Formula  Case  Theory  Remark  Bader charge of Si (ground state) [e]  Bader charge of Si (with the core hole, counting its charge) [e]  Adsorbate's gain of Bader electrons with the core hole (which overstates the charge transfer)
amorphous InGaZnO4 with 6.9 OH per nm²  Si atom (in a molecule with no bond to the surface; bonded to 3 H and N) of intact adsorbed SiH3(NiPr2), coverage 0.86 per nm²  r²SCAN on r²SCAN+rVV10 geometries  one small patch, and a learned potential made the glass; the surface is metastable, as it has a lower form  2.73  2.05  0.09